Calculated properties

Ba₄Zr₂SnPbO₁₂ (I4/mmm) was studied in LAK (remark: doubtful: it includes the strain energy of another functional's geometry), where its energy of mixing from Ba2ZrSnO6 and Ba2ZrPbO6 in the P4/mmm structure equals -2.719 meV/atom.